With r2SCAN+rVV10, we obtain for Br6 Sb1 Y1 (space group C2) a hole eff. mass (17° from bc-plane normal) of 1.2 m0, a mh* (17° from c) of 2.6 m0 and a hole eff. mass (b direction) of 3.4 m0. With r2SCAN+U, we obtain for Ag1 Cl8 Cr1 Li4 (space group Cmmm) a c-axis hole mass mh,c of 0.96 m0, an a-axis hole effective mass of 4.9 m0 and a hole eff. mass (b direction) of 18 m0. Calculations on lithium hydrazinium tetrafluoroberyllate (LiBeN2H5F4) (space group Pna2_1) with DFT (r2SCAN) yield a c-axis hole mass mh,c of 2.2 m0. With r2SCAN+rVV10, we obtain for Rb3NdTb2Se6 (space group C2/m) an a-axis hole effective mass of 0.54 m0, a hole eff. mass (b direction) of 0.54 m0 and a hole effective mass perpendicular to the ab plane of 3.3 m0. With DFT (r2SCAN), we obtain for NaInP2O7 (space group C2) a valence-band hole effective mass at an angle of 10° to the reciprocal axis c* of 1.9 m0, a hole eff. mass (b direction) of 4.6 m0 and a hole effective mass at 10 degrees from the crystallographic a direction of 12 m0. Calculations on Ni1 O3 Pd1 (space group C2/c) with r2SCAN+U yield a hole eff. mass (14° from bc-plane normal) of 3.1 m0, a hole eff. mass (b direction) of 5.5 m0 and a mh* (14° from c) of 9.5 m0. Calculations on Cl6 Nb1 Rb2 Tl1 (space group I4/m) with r2SCAN+rVV10 yield a hole eff. mass (ab plane) of 27 m0 and a c-axis hole mass mh,c of 12 m0. Calculations on Li1 Lu1 Se2 (space group R-3m) with DFT (r2SCAN) yield a hole eff. mass (ab plane) of 1.2 m0 and a c-axis hole mass mh,c of 0.46 m0. Calculations on BaNdNpO6 (space group P-31c) with DFT (r2SCAN) yield a hole eff. mass (ab plane) of 9.7 m0 and a c-axis hole mass mh,c of 2.3 m0. With r2SCAN+U, we obtain for Cr3Ti3Nb2O16 (space group P1) a hole eff. mass (19° from bc-plane normal) of 3.7 m0, a hole effective mass mh* at 4° to the [011] axis of 8.2 m0 and a hole effective mass mh* at 12° to the [1−11] axis of 12 m0. With DFT (r2SCAN), we obtain for Ba1 F6 Ga1 Li1 (space group P312) a hole eff. mass (ab plane) of 5.8 m0 and a c-axis hole mass mh,c of 5.4 m0. Calculations on MnFeSe2 (space group P-4m2) with r2SCAN+rVV10 yield a hole eff. mass (ab plane) of 5.6 m0 and a c-axis hole mass mh,c of 7.3 m0. Calculations on N2 Se2 Sr5 (space group C2/m) with r2SCAN+rVV10 yield a hole eff. mass (b direction) of 1.1 m0, a hole eff. mass (12° from bc-plane normal) of 2.0 m0 and a mh* (12° from c) of 4.3 m0. Calculations on Na3ZrV2Se6 (space group C2/m) with DFT (r2SCAN) yield a hole eff. mass (b direction) of 2.0 m0, a hole effective mass at 15 degrees from the crystallographic a direction of 2.4 m0 and a valence-band hole effective mass at an angle of 15° to the reciprocal axis c* of 5.7 m0. Calculations on Se3 Ta1 Te1 W1 (space group Pm) with r2SCAN+rVV10 yield an a-axis hole effective mass of 0.53 m0, a hole eff. mass (b direction) of 2.0 m0 and a hole effective mass perpendicular to the ab plane of 5.7 m0. With DFT (r2SCAN), we obtain for Ba2SrV2O8 (space group R3m) a hole eff. mass (ab plane) of 6.4 m0 and a c-axis hole mass mh,c of 2.3 m0. Calculations on Rb2RhCl4F2 (space group C2/m) with r2SCAN+rVV10 yield a hole eff. mass (b direction) of 4.8 m0, a hole effective mass at 4 degrees from the crystallographic a direction of 5.4 m0 and a valence-band hole effective mass at an angle of 4° to the reciprocal axis c* of 17 m0. With r2SCAN+rVV10, we obtain for Ac2 Tb1 Te6 Tl3 (space group C2/m) a valence-band hole effective mass at an angle of 8° to the reciprocal axis c* of 0.24 m0 and a hole mass transverse to that direction of 0.30 m0. Calculations on Fe8 O9 (space group P-1) with r2SCAN+U yield an a-axis hole effective mass of 8.9 m0. Calculations on CsK2TcO4 (space group I-42m) with DFT (r2SCAN) yield a hole eff. mass (ab plane) of 37 m0 and a c-axis hole mass mh,c of 26 m0. Calculations on In1 La2 O6 Tm1 (space group P2_1/c) with DFT (r2SCAN) yield a hole effective mass at 7 degrees from the crystallographic a direction of 1.5 m0, a hole eff. mass (b direction) of 1.5 m0 and a valence-band hole effective mass at an angle of 7° to the reciprocal axis c* of 1.8 m0. Calculations on WTeBr9 (space group P21/m) with r2SCAN+U+rVV10 yield a hole eff. mass (b direction) of 1.1 m0, a hole effective mass mh* at 8° to the [101] axis of 2.9 m0 and a hole effective mass mh* at 15° to the [10−1] axis of 13 m0. With r2SCAN+rVV10, we obtain for Cs5 P3 Si1 (space group Pnma) a hole eff. mass (b direction) of 1.8 m0, an a-axis hole effective mass of 3.0 m0 and a c-axis hole mass mh,c of 7.1 m0. With r2SCAN+rVV10, we obtain for C6H10N4O4 (space group P-1) a hole effective mass mh* at 9° to the [01−1] axis of 42 m0. Calculations on ZrH2I2Br2 (space group C2/m) with r2SCAN+rVV10 yield a hole eff. mass (2° from bc-plane normal) of 2.5 m0, a hole eff. mass (b direction) of 3.2 m0 and a mh* (2° from c) of 5.3 m0. Calculations on Cs3Rb5H8 (space group R-3m) with r2SCAN+rVV10 yield a hole eff. mass (ab plane) of 0.98 m0 and a c-axis hole mass mh,c of 0.87 m0. Calculations on Pb1 Rb1 Sb1 (space group P6_3mc) with r2SCAN+rVV10 yield a hole eff. mass (ab plane) of 0.44 m0 and a c-axis hole mass mh,c of 0.27 m0. With DFT (r2SCAN), we obtain for Ca2 Na3 O6 Ta1 (space group C2/m) a hole eff. mass (8° from bc-plane normal) of 3.2 m0, a hole eff. mass (b direction) of 3.5 m0 and a mh* (8° from c) of 11 m0. Calculations on Al1 La1 O6 W1 (space group P312) with DFT (r2SCAN) yield a hole eff. mass (ab plane) of 6.8 m0 and a c-axis hole mass mh,c of 2.1 m0. Calculations on Ce1 Na3 Se8 Y3 (space group R-3m) with r2SCAN+rVV10 yield a hole eff. mass (ab plane) of 1.5 m0 and a c-axis hole mass mh,c of 1.4 m0. With r2SCAN+rVV10, we obtain for C7H9Cl3GaN (space group P-1) a hole effective mass at 3 degrees from the crystallographic a direction of 2.4 m0, a hole effective mass mh* at 18° to the [01−1] axis of 28 m0 and a hole effective mass mh* at 18° to the [1−1−1] axis of 42 m0. Calculations on Br1 Cl1 Hg2 Se1 (space group C2/m) with r2SCAN+rVV10 yield a hole eff. mass (b direction) of 1.1 m0, a hole effective mass at 2 degrees from the crystallographic a direction of 2.3 m0 and a valence-band hole effective mass at an angle of 2° to the reciprocal axis c* of 13 m0.